DFT results

r²SCAN on r²SCAN+rVV10 geometries predicts that reacted AlMe3 (split into C2H6Al (on O) and CH3 (on Al)) on amorphous Al<sub>2</sub>O<sub>3</sub> surface at a coverage of 7.2 OH per nm² (0.90 nm⁻² coverage) (remark: one small patch, and a learned potential made the glass; the surface is metastable, as it has a lower form; other products may be lower) has a ΔE<sub>vac</sub> (adsorbate-covered minus adsorbate-free surface) of 0.25 eV.
r²SCAN on r²SCAN+rVV10 geometries gives the adsorbed product of the step O-H* + RuCpEt(CO)2 → O-Ru(C5H5)(CO)2* + C2H6 on α-cristobalite SiO2(101) with 4.9 single silanols per nm² (coverage 0.61 per nm²) (remark: the product may have lower forms) a ΔE<sub>vac</sub> (adsorbate-covered minus adsorbate-free surface) of -0.91 eV.
r²SCAN on r²SCAN+rVV10 geometries gives reacted SiMe3Cl (split into C3H9Si (on O) and Cl (on Zn)) on ZnO(0001) (wurtzite, hydroxylated, 5.6 bridging OH/nm²) (0.92 nm⁻² coverage) (remark: the slab has an unscreened polarization field; other products may be lower) a ΔE<sub>vac</sub> (adsorbate-covered minus adsorbate-free surface) of 1.34 eV.
r²SCAN on r²SCAN+rVV10 geometries gives intact adsorbed W(CO)6 on adsorbate-free Si(100) with buckled Si-Si dimers in a p(2×2) arrangement (0.85 nm⁻² coverage) (remark: at best metastable, as a reacted form is lower) a ΔE<sub>vac</sub> (adsorbate-covered minus adsorbate-free surface) of -0.15 eV.
r²SCAN on r²SCAN+rVV10 geometries gives adsorbed atomic O on hydroxylated (-111) face of monoclinic-phase HfO<sub>2</sub> bearing 2.3 terminal and 2.3 bridging OH groups per square nanometer (0.76 nm⁻² coverage) a ΔE<sub>vac</sub> (adsorbate-covered minus adsorbate-free surface) of 0.00 eV.
r²SCAN on r²SCAN+rVV10 geometries gives reacted InEt3 (split into C4H10In (on O) and C2H5 (on In)) on bare, unpassivated amorphous InGaZnO<sub>4</sub> (0.86 nm⁻² coverage) (remark: one small patch, and a learned potential made the glass; other products may be lower) a ΔE<sub>vac</sub> (adsorbate-covered minus adsorbate-free surface) of -1.02 eV.
r²SCAN on r²SCAN+rVV10 geometries predicts that the adsorbed product of the step N-AlMe2* + NH3 → N-AlMe(NH2)* + CH4 (earlier: AlMe3 monomer binds at N-H and loses Me as CH4) on β-Si<sub>3</sub>N<sub>4</sub>(0001) slab terminated by 6.0 NH<sub>2</sub> and 6.0 NH per square nanometer of surface (0.67 nm⁻² coverage) (remark: the product may have lower forms) has a ΔE<sub>vac</sub> (adsorbate-covered minus adsorbate-free surface) of 0.31 eV.
r²SCAN on r²SCAN+rVV10 geometries predicts that reacted trisilylamine (split into SiH3 (on O) and H6NSi2 (on Zr)) on ZrO<sub>2</sub>(-111) (monoclinic, clean surface) (0.75 nm⁻² coverage) (remark: other products may be lower) has a ΔE<sub>vac</sub> (adsorbate-covered minus adsorbate-free surface) of 0.00 eV.